DFT results

formula & symmetry & functional & net magnetization [T] \\
\hline
Y2UPuO8 & Pmmm & r2SCAN+U & 0.31 \\